| compound | space group | method | interband ε2 (0.5 eV) | interband ε2 (0.75 eV) | interband ε2 (1 eV) | interband ε2 (1.25 eV) | interband ε2 (1.5 eV) | interband ε2 (2 eV) |
|---|---|---|---|---|---|---|---|---|
| Ru6Ga5Ge | Cmmm | DFT-r2SCAN | 32 | 10 | 4.8 | 2.7 | 2.1 | 5.0 |